A slab cut parallel to the (110) plane of Al5NiCo2Ir2 (thickness ≈ 8 Å, indexed as {101} in the underlying tetragonal cell, Pt substituted for the outermost Al) was studied in GGA-PBEsol, where its workfunction equals 4.86 eV.
ZnMnCs2F6 (Fm-3m) was studied in r²SCAN, where its computed largest energy gap near the Fermi level equals 3.220 eV and its computed gap between the highest occupied and lowest unoccupied levels equals 3.220 eV.
Na6AsBi (P-6m2) was studied in r2SCAN+SOC (remark: doubtful: it includes the strain energy of another functional's geometry), where its ΔHf equals -0.51 eV per atom.
A neutral Pt monovacancy in InZnPt2Sr (I-4m2) (supercell of 25 atoms) was studied in r2SCAN+SOC, where its electronic DOS in a window of about ±0.4 eV centered on the Fermi energy equals 0.431 states/eV per atom.
Within PET-OMAD-S (machine-learned potential), Al incorporated on the B sublattice (6-fold site) in Ru2B3 (P6_3/mmc) (1 out of 24) is found to have a ΔE_sub of 1.46 eV.
The (100) surface of Mg2ScSn3 (Cmmm) (4.5 Å film) was studied in GGA-PBEsol (remark: doubtful), where its electronic DOS in a window of about ±0.2 eV centered on the Fermi energy equals 0.796 states/eV per atom.
Within HSE, Al2MoNb3C2 (P3m1) (remark: doubtful: it includes the strain energy of another functional's geometry) is found to have a ΔHf of -0.55 eV per atom.
Within r²SCAN, Sc2PN (P4/mmm) is found to have a density ρ of 3.658 g/cm³, an average nearest-neighbour interatomic distance of 2.475 angstrom, an average bond length from N to its 6 closest atoms of 2.483 angstrom and an average bond length from P to its 6 closest atoms of 2.483 angstrom.
A neutral Pd monovacancy (site 2 of 4) in Pd9Nb2Sb (P4/mmm) (24-atom cell, μi = μi(pure element)) was studied in LDA (remark: doubtful: it includes the strain energy of another functional's geometry), where its formation energy equals 2.79 eV.
HgCd2S3 (Cmc2_1) was studied in Stillinger-Weber (force field), where its atomic volume equals 24.9 Å³ per atom.
A neutral Mn-on-Sc antisite in Sc2MnTeO8 (Cmmm) (24-atom cell) was studied in evGW0@r2SCAN, where its computed largest energy gap near the Fermi level equals 1.082 eV and its computed gap between the highest occupied and lowest unoccupied levels equals 1.082 eV.
Within GGA-PBEsol, Pd4Co7Fe (P3m1) is found to have an electronic DOS in a window of about ±0.4 eV centered on the Fermi energy of 1.058 states/eV per atom, a spin polarization P close to the Fermi level of -54.98 % and a maximum spin magnetic moment on a single atom of 2.516 Bohr magnetons.
Within MACE-MPA-0 (machine-learned potential), Cl substituting for S (next to 2 Cu and 1 V) in RbCu2VS4 (Ama2) (1 in 16) is found to have a ΔE_sub of -0.22 eV.
Te incorporated on the I sublattice in TlBr2I (P6_3/mmc) (1 out of 8) was studied in HSE (remark: doubtful: it includes the strain energy of another functional's geometry), where its ΔE_sub equals 1.21 eV.
In2Zr6N (Fm-3m) was studied in GGA-PBEsol, where its electronic DOS in a window of about ±0.2 eV centered on the Fermi energy equals 1.197 states/eV per atom.
An ultrathin sheet of VMgI4 (P2/m) (2-layer stack) was studied in MS1, where its maximum spin magnetic moment on a single atom equals 2.652 Bohr magnetons.
Within r²SCAN, Ru incorporated on the Nb sublattice in NbScMg2O6 (R3) (1 out of 4) is found to have a ΔE_sub of 6.73 eV.
The (11-20) surface of MgCd4S3Se2 (R3m) (4.2 Å film) was studied in HSE, where its computed energy band gap equals 3.14 eV.
The (100) surface of WRh3 (Pmmn) (8.6 Å film) was studied in HSE, where its workfunction equals 5.14 eV.
A neutral Se interstitial in K2Y4Cu4Se9 (C2/m) (38-atom cell, from the pure elements) was studied in optB86b-vdW (remark: doubtful: it includes the strain energy of another functional's geometry), where its formation energy equals 0.49 eV.
Y6RhZn5 (Cmmm) was studied in MACE-MPA-0 (machine-learned potential), where its Hill shear modulus equals 32.26 GPa, its VRH-averaged elastic modulus E equals 82.64 GPa, its ν (Hill average) equals 0.281, its polycrystalline P-wave velocity equals 4.211 km s⁻¹, its S-wave velocity of the polycrystalline material equals 2.325 km s⁻¹ and its Debye temperature ΘD from the average sound velocity equals 273.9 K.
Within GGA-PBEsol, the (010) surface of InSb2Se (P-1) (20.9 Å film) is found to have a surface energy γ of 0.06 J/m^2.
Within HSEsol, a (100) slab of MoFr2OCl5 (I4mm) (3.6 Å thick film) is found to have a computed energy band gap of 2.78 eV.
Ti6ZnBi (Pm-3) was studied in AM05, where its electronic DOS in a window of about ±0.4 eV centered on the Fermi energy equals 1.426 states/eV per atom.